Formula & Space group & Case & Theory & Work function φ [eV] \\
\hline
CaScCu2Ge2 & P-3m1 & (11-20) surface, 4.2 Å film & r2SCAN+SOC & 3.74 \\